Calculated properties

crystal  space group  functional  result  measured
trigonal Mg3Nb6O11  No. 164  r2SCAN+rVV10  density 5.70 g/cm³; energy above competing phases -10 meV/atom; cohesive energy 6.60 eV/atom  -
trigonal Fe2Ir3Sn  No. 164  DFT (r2SCAN)  density 15.20 g/cm³; energy above competing phases 149 meV/atom; cohesive energy 5.73 eV/atom; states at Fermi level 0.72 per eV per atom  -
hexagonal Pd2TeSe  No. 187  DFT (r2SCAN)  density 8.66 g/cm³; energy above competing phases 65 meV/atom; cohesive energy 3.57 eV/atom; states at Fermi level 0.53 per eV per atom  -
tetragonal HgGa2SiSb4  No. 121  DFT (r2SCAN)  density 6.01 g/cm³; energy above competing phases 56 meV/atom; cohesive energy 2.69 eV/atom  -
LaMg2Sb2  P-3m1  r2SCAN+rVV10  density 4.98 g/cm³; energy above competing phases -1 meV/atom; cohesive energy 3.55 eV/atom; states at Fermi level 0.40 per eV per atom  -
L12 titanium trialuminide  -  DFT (r2SCAN)  density 3.45 g/cm³; cohesive energy 4.27 eV/atom; states at Fermi level 0.553 per eV per atom  TiAl3 (I4/mmm): density 3.4 g/cm³
rhombohedral MnCN2 (manganese(II) carbodiimide)  No. 166  DFT (r2SCAN)  density 3.46 g/cm³; energy above competing phases 6 meV/atom; cohesive energy 5.41 eV/atom  -
orthorhombic NaCuO2 (sodium cuprate(III))  No. 62  r2SCAN+U  density 4.37 g/cm³; energy above competing phases 9 meV/atom  -
trigonal Mo2I  No. 164  DFT (r2SCAN)  density 9.21 g/cm³; energy above competing phases 1562 meV/atom; cohesive energy 2.85 eV/atom; states at Fermi level 0.86 per eV per atom  -
monoclinic NiTaN2  No. 12  DFT (r2SCAN)  density 9.10 g/cm³; energy above competing phases 206 meV/atom; cohesive energy 6.19 eV/atom; states at Fermi level 0.03 per eV per atom  -
SrOs3PtSb12  R-3  DFT (r2SCAN)  density 9.27 g/cm³; energy above competing phases -40 meV/atom; cohesive energy 4.01 eV/atom  -
rhombohedral SiAs3  No. 166  DFT (r2SCAN)  density 4.02 g/cm³; energy above competing phases 36 meV/atom; cohesive energy 3.37 eV/atom  -
rhombohedral LaFe6Pd2TlSb24  No. 148  DFT (r2SCAN)  density 8.09 g/cm³; energy above competing phases 23 meV/atom; cohesive energy 3.17 eV/atom  -
orthorhombic KTl3Mn2Sn2Te8  No. 16  r2SCAN+rVV10  density 6.50 g/cm³; energy above competing phases -1 meV/atom; cohesive energy 3.11 eV/atom  -
monoclinic ScGeSbTe4  No. 11  DFT (r2SCAN)  density 5.60 g/cm³; energy above competing phases 20 meV/atom; cohesive energy 3.35 eV/atom  -
monoclinic InSbO4 (indium antimonate)  No. 14  DFT (r2SCAN)  density 6.81 g/cm³; energy above competing phases -102 meV/atom; cohesive energy 4.44 eV/atom  InSbO4 (monoclinic): density 6.89 g/cm³
hexagonal LiAg3  No. 194  DFT (r2SCAN)  density 8.29 g/cm³; energy above competing phases 1 meV/atom; cohesive energy 2.66 eV/atom; states at Fermi level 0.31 per eV per atom  -
orthorhombic calcium ferrate(IV)  -  DFT (r2SCAN)  density 4.53 g/cm³; energy above competing phases -27 meV/atom; cohesive energy 5.33 eV/atom; states at Fermi level 0.06 per eV per atom  -
orthorhombic Ca2Mg(CO3)3  No. 20  DFT (r2SCAN)  density 2.71 g/cm³; cohesive energy 5.94 eV/atom  -
orthorhombic NaGeB6  No. 63  DFT (r2SCAN)  density 3.43 g/cm³; energy above competing phases 87 meV/atom; cohesive energy 5.28 eV/atom  -
orthorhombic LiSi3As3  No. 55  r2SCAN+rVV10  density 3.31 g/cm³; energy above competing phases 17 meV/atom; cohesive energy 3.85 eV/atom  -
rhombohedral Sc2VMoC4  No. 166  DFT (r2SCAN)  density 5.49 g/cm³; energy above competing phases 81 meV/atom; cohesive energy 6.61 eV/atom; states at Fermi level 0.34 per eV per atom  -
tetragonal CoZnGa2  No. 136  DFT (r2SCAN)  density 7.27 g/cm³; energy above competing phases -4 meV/atom; cohesive energy 3.14 eV/atom; states at Fermi level 0.22 per eV per atom  -
orthorhombic Sr2AuO3  No. 71  DFT (r2SCAN)  density 7.27 g/cm³; energy above competing phases 81 meV/atom; cohesive energy 4.67 eV/atom; states at Fermi level 0.07 per eV per atom  -
tetragonal Ag2HgSiTe4  No. 121  r2SCAN+rVV10  density 6.40 g/cm³; energy above competing phases 15 meV/atom; cohesive energy 2.84 eV/atom  -
monoclinic LiBaMgGaGeN4  No. 10  DFT (r2SCAN)  density 5.20 g/cm³; energy above competing phases 77 meV/atom; cohesive energy 4.12 eV/atom  -
rhombohedral diantimony triselenide  -  r2SCAN+rVV10  density 5.87 g/cm³; energy above competing phases 17 meV/atom; cohesive energy 3.01 eV/atom  Sb2Se3 (Pnma): cohesive energy 2.82 eV per atom (heats of formation); Sb2Se3 (orthorhombic, Pnma): density 5.81 g/cm³
tetragonal Pb9Mn3O16  No. 118  r2SCAN+U  density 8.35 g/cm³; energy above competing phases 29 meV/atom  -
tetragonal HfNb2C3  No. 129  DFT (r2SCAN)  density 9.52 g/cm³; energy above competing phases 18 meV/atom; cohesive energy 7.79 eV/atom; states at Fermi level 0.30 per eV per atom  -
K3BaCoHf4O12  P3m1  r2SCAN+rVV10  density 6.95 g/cm³; energy above competing phases 60 meV/atom; cohesive energy 6.42 eV/atom  -
monoclinic Rb2Si2O5 (rubidium disilicate)  No. 14  DFT (r2SCAN)  density 3.27 g/cm³; energy above competing phases -13 meV/atom; cohesive energy 5.51 eV/atom  Rb2Si2O5 (amorphous): density 3.275 g/cm³
Li5C18As  P-6m2  DFT (r2SCAN)  density 2.15 g/cm³; cohesive energy 6.27 eV/atom; states at Fermi level 0.135 per eV per atom  -